Simulation summary

La₁₀Ga₃Sb₃ [P6̄2m, no. 189] / r2SCAN / average Bader volume of La: 29.0 Å³ / average Bader volume of Ga: 37.4 Å³ / average Bader volume of Sb: 41.0 Å³
MgCo₂Al₉ [P6/mmm, no. 191] / r2SCAN / average Bader volume of Mg: 12.9 Å³ / average Bader volume of Co: 32.9 Å³ / average Bader volume of Al: 13.4 Å³
CsKLiCl₃ [Cmcm, no. 63] / r2SCAN+rVV10 / average Bader volume of Cs: 39.7 Å³ / average Bader volume of K: 20.3 Å³ / average Bader volume of Li: 3.8 Å³ / average Bader volume of Cl: 38.8 Å³
Hf3InB [Pm-3m] / r2SCAN / average Bader volume of Hf: 16.4 Å³ / average Bader volume of In: 30.5 Å³ / average Bader volume of B: 16.5 Å³
Zr₂AgIn₅ [Pbam, no. 55] / r2SCAN / average Bader volume of Zr: 17.1 Å³ / average Bader volume of Ag: 21.1 Å³ / average Bader volume of In: 23.1 Å³
AgInBi₂ [P4/mmm, no. 123] / r2SCAN+rVV10 / average Bader volume of Ag: 20.4 Å³ / average Bader volume of In: 26.9 Å³ / average Bader volume of Bi: 29.4 Å³
Zr4AsP2 [Cmcm] / r2SCAN / average Bader volume of Zr: 16.0 Å³ / average Bader volume of As: 27.9 Å³ / average Bader volume of P: 23.4 Å³
BaCaSn₂Cl₈ [P1̄, no. 2] / r2SCAN+rVV10 / average Bader volume of Ba: 28.1 Å³ / average Bader volume of Ca: 13.5 Å³ / average Bader volume of Sn: 25.0 Å³ / average Bader volume of Cl: 33.9 Å³
Zr₄CN₃ [Pm3̄m, no. 221] / r2SCAN / average Bader volume of Zr: 11.5 Å³ / average Bader volume of C: 14.2 Å³ / average Bader volume of N: 12.8 Å³
SrHAsO₄·H₂O [Pbca, no. 61] / r2SCAN / average Bader volume of Sr: 17.2 Å³ / average Bader volume of H: 1.6 Å³ / average Bader volume of As: 7.9 Å³ / average Bader volume of O: 16.4 Å³
CsGe₂Cl₅ [I4/mcm, no. 140] / r2SCAN+rVV10 / average Bader volume of Cs: 35.8 Å³ / average Bader volume of Ge: 18.7 Å³ / average Bader volume of Cl: 30.8 Å³
Mn₃Rh₄Al [Pmmm, no. 47] / r2SCAN / average Bader volume of Mn: 10.3 Å³ / average Bader volume of Rh: 18.4 Å³ / average Bader volume of Al: 5.5 Å³
Co₄Si₅ [P2₁/m, no. 11] / r2SCAN / average Bader volume of Co: 12.3 Å³ / average Bader volume of Si: 11.5 Å³
Pb₂NbO₂(SeO₃)₂Cl [P2₁, no. 4] / r2SCAN / average Bader volume of Pb: 23.1 Å³ / average Bader volume of Nb: 9.4 Å³ / average Bader volume of Se: 15.2 Å³ / average Bader volume of Cl: 31.1 Å³ / average Bader volume of O: 14.7 Å³
In₉Ga₂Bi [P4/mmm, no. 123] / r2SCAN / average Bader volume of In: 25.5 Å³ / average Bader volume of Ga: 22.9 Å³ / average Bader volume of Bi: 32.0 Å³
C₅H₈O₅ [C2, no. 5] / r2SCAN+rVV10 / average Bader volume of C: 6.7 Å³ / average Bader volume of H: 4.9 Å³ / average Bader volume of O: 16.3 Å³